Computed values

MACE-MPA-0 (machine-learned potential) run on Ba1 Ga1 H1 Sn1 (space group P3m1), (11-20) facet, 4.5 Å film finished: surface formation energy = 0.6 J/m2
MACE-MPA-0+D3(BJ) (machine-learned potential) run on half-Heusler ZrPdGe, (110) facet, 4.3 Å film finished: surface formation energy = 1.9 J/m2
r²SCAN run on Ce1 Ir1 Sb1 (space group Pnma), (010) facet, 9.1 Å film finished: surface formation energy = 1.1 J/m2
PET-OMat-S (machine-learned potential) run on Ge2Si5C (space group Cm), (010) surface, 3.7 Å film finished: surface formation energy = 0.9 J/m2
N12 run on scandium sesquisulfide (space group C2/c), (010) facet, 10.8 Å film (remark: doubtful: it includes the strain energy of another functional's geometry) finished: surface formation energy = 0.3 J/m2
HSE12s+SOC run on F6 Hg1 Li1 Rb1 (space group P312), (11-20) facet, 10.8 Å film (remark: doubtful: it includes the strain energy of another functional's geometry) finished: surface formation energy = -0.1 J/m2
mBEEF run on Hf1 P2 Sc2 (space group P4/mbm), (101) facet, 12.7 Å film (remark: doubtful: it includes the strain energy of another functional's geometry) finished: surface formation energy = 1.8 J/m2
SevenNet-0 (machine-learned potential) run on S3 Sr2 Y1 (space group P-3m1), (10-10) facet, 10.5 Å film finished: surface formation energy = 0.7 J/m2
HISS run on Co4 Fe1 Ni8 (space group C2/m), (100) facet, 11.6 Å film (remark: doubtful: it includes the strain energy of another functional's geometry) finished: surface formation energy = 1.2 J/m2
N12 run on Y2Pt2Sn (space group P4/mbm), (100) surface, 7.6 Å film (remark: doubtful: it includes the strain energy of another functional's geometry) finished: surface formation energy = 1.5 J/m2
HSE12 run on Nb1 Ni4 (space group Imma), (001) facet, 6.1 Å film (remark: doubtful: it includes the strain energy of another functional's geometry) finished: surface formation energy = 2.4 J/m2
PBEsol run on ScZrRuFe (space group F-43m), (110) surface, 11.1 Å film finished: surface formation energy = 2.2 J/m2
PBEsol run on Al1 Co2 W1 (space group P4/mmm), (110) facet, 5.7 Å film finished: surface formation energy = 3.0 J/m2
HISS run on K1 Rb1 Se5 (space group Cm), (010) facet, 16.8 Å film (remark: doubtful: it includes the strain energy of another functional's geometry) finished: surface formation energy = 0.2 J/m2
GAM run on Al6 Cu5 Rh1 (space group Cmmm), (010) facet, 6.3 Å film (remark: doubtful: it includes the strain energy of another functional's geometry) finished: surface formation energy = 1.6 J/m2
r²SCAN run on Ca1 Zn5 Zr4 (space group P4/mmm), (101) facet, 9.9 Å film finished: surface formation energy = 1.7 J/m2